Calculated properties

Compound & Symmetry & Method & Remark & Alloy formation enthalpy from the P312 parent compounds RbCdSbCl$_6$ and RbCdSbBr$_6$ [meV atom⁻¹] \\
\hline
triclinic Br$_3$CdCl$_3$RbSb & P1 & HSE & doubtful: it includes the strain energy of another functional's geometry & 0.545 \\